First-principles data

Ta2PbBa3O9 (P-3m1) by r2SCAN → energy above the convex hull 50 meV atom⁻¹, atomisation energy per atom 6.33 eV per atom, mass density 7.86 g/cm3, ΔEf with SOC -2.942 eV per atom
Ag7O8(NO3) (Fmm2) by r2SCAN → real part of the relative permittivity at 633 nm 7.6, imaginary part of the relative permittivity at 633 nm 8.1
Zr3Li14K2O14 (Immm) by r2SCAN → a-axis hole effective mass 1.1 m_0, mh* along b 11 m_0, hole effective mass along the c axis 15 m_0
TaTiSbO6 (P-1) by r2SCAN → single-crystal elastic constant C45 -0.3 GPa, single-crystal elastic constant C46 1.5 GPa, single-crystal elastic constant C56 5.5 GPa
SnLa3O (C2/m) by r²SCAN+rVV10 → electronic density of states N(EF) with SO coupling 0.59 per eV per atom
In2ScLiBr6 (P2_1/c) by r²SCAN+rVV10 → Sc–Br nearest-neighbor distance 2.64 angstrom, Li–Br nearest-neighbor distance 2.72 angstrom, In–Br nearest-neighbor distance 3.27 angstrom
ZnAu4 (I4/m) by r2SCAN → mean Bader effective charge QB of Au -0.18 e, mean Bader effective charge QB of Zn 0.73 e
Pt6Sr2BP (R-3m) by r2SCAN → Pt 5d PDOS per atom integrated over occupied states 9.0, band center ε_5d − EF of occupied Pt states -3.56 eV, B 2p PDOS per atom integrated over occupied states 2.8, band center ε_2p − EF of occupied B states -4.95 eV, P 3p PDOS per atom integrated over occupied states 3.7, band center ε_3p − EF of occupied P states -5.37 eV
GaCu5Ni6 (Immm) by r2SCAN → mean Bader effective charge QB of Ni -0.09 e, mean Bader effective charge QB of Cu 0.02 e, mean Bader effective charge QB of Ga 0.41 e
Al2S2IBr (Cm) by r²SCAN+rVV10 → mh* along b 0.27 m_0, hole effective mass along the c axis 7.9 m_0
CaVMnP2 (I-4m2) by r2SCAN → bulk modulus 59 GPa
NaHSeO4 (P21/c) by r²SCAN+SOC → r²SCAN bandgap including SOC 4.53 eV
C6H12O4S (P2_1) by r²SCAN+rVV10 → single-crystal elastic constant C44 14.4 GPa, single-crystal elastic constant C55 7.8 GPa, single-crystal elastic constant C66 8.6 GPa, single-crystal elastic constant C15 0.9 GPa, single-crystal elastic constant C25 -0.9 GPa, single-crystal elastic constant C35 2.6 GPa
BiPb2NaCl8 (P2/m) by r²SCAN+rVV10 → Bi–Cl nearest-neighbor distance 2.71 angstrom, Na–Cl nearest-neighbor distance 2.78 angstrom, Pb–Cl nearest-neighbor distance 2.79 angstrom
UCeBa2O6 (I4/m) by r²SCAN+U → spacing between the uppermost valence band and the next one of like spin 2.91 eV, energy distance to the opposite-spin VBM 1.65 eV
CsPuSnCl6 (C2) by r²SCAN+rVV10 → net magnetization 0.56 μB per atom
K2SiO2N2H4 (P2_1/c) by r2SCAN → N 2p PDOS per atom integrated over occupied states 4.5, DOS-weighted average of E − E_VBM over occupied N 2p states -3.74 eV, H 1s PDOS per atom integrated over occupied states 0.4, DOS-weighted average of E − E_VBM over occupied H 1s states -6.15 eV
ZnTi3 (Pm-3n) by r2SCAN → volume dependence of the magnetic moment, ∂ln m/∂ln V 4.73, bulk modulus B 114 GPa
OsHo2B6 (Pbam) by r2SCAN → electronic density of states N(EF) with SO coupling 0.07 per eV per atom
ZnCaSrP2 (Cmc2_1) by r2SCAN → dE_g/dP -32.1 meV/GPa, computed band gap volume deformation potential 1.69 eV, bulk modulus B 52.7 GPa
Al7Au2Mg3 (R-3m) by r2SCAN → 450 nm reflectance 78 %, 550 nm reflectance 78 %, 633 nm reflectance 77 %, 650 nm reflectance 77 %
Zn4Au4Y3 (Immm) by r2SCAN → worst-axis resistivity scaling figure of merit ρ0 × λ 23.2 ×10⁻¹⁶ Ω m²
InAu14Ni (Amm2) by r2SCAN → worst-axis resistivity scaling figure of merit ρ0 × λ 17.0 ×10⁻¹⁶ Ω m²
Fe2Si2O7 (P2_1/c) by r²SCAN+U shifted to the HSE06 gap → RI (long-wavelength limit) 1.66, ion-clamped dielectric constant 2.77, RI at 589 nm 1.70, long-wavelength birefringence 0.032, Δn(589 nm) 0.039, reciprocal dispersive power 24
C10H14N2O5 (P1) by r²SCAN+rVV10 → H–O nearest-neighbor distance 0.97 angstrom, H–N nearest-neighbor distance 1.03 angstrom, C–H nearest-neighbor distance 1.09 angstrom, C–O nearest-neighbor distance 1.23 angstrom, C–C nearest-neighbor distance 1.35 angstrom, C–N nearest-neighbor distance 1.37 angstrom
InCo2Sc8 (Imm2) by r2SCAN → volume dependence of the magnetic moment, ∂ln m/∂ln V 3.03, bulk modulus B 68.6 GPa
C16H14Cl2N4OZn (P-1) by r²SCAN+rVV10 → effective electron mass along a direction 19° from [010] 2.2 m_0, me* at 13° from c 4.5 m_0
CdBiAgF6 (P-6) by r2SCAN → Ag–F nearest-neighbor distance 2.34 angstrom, Cd–F nearest-neighbor distance 2.36 angstrom, Bi–F nearest-neighbor distance 2.38 angstrom
C15H12Br2O3 (P-1) by r²SCAN+rVV10 → formation energy from the elements -0.15 eV per atom
Zn5Pd5Ca2 (Pmmm) by r2SCAN → hyperbolic spectral bandwidth Δ(ħω) 0.00 eV, average imaginary part of the interband relative permittivity (800–2500 nm) 38
RbKSnSe2S (P-1) by r²SCAN+rVV10 → absolute value of eQV_zz/h at the sulfur nucleus 21.6 MHz, highest nuclear quadrupole resonance frequency of sulfur 11.2 MHz
Ca2K2AsP (P4mm) by r²SCAN+rVV10 → mean Bader effective charge QB of K 0.75 e, mean Bader effective charge QB of Ca 1.37 e, mean Bader effective charge QB of As -2.11 e, mean Bader effective charge QB of P -2.13 e